- gas-phase reaction TiBr4 + SiH4 → TiHBr3 + SiH3Br: r2SCAN-D4//PBE0-D3(BJ) (remark: not checked against measurements) single-step enthalpy of the transition state relative to separated reactants at 298 K 119.8 kJ/mol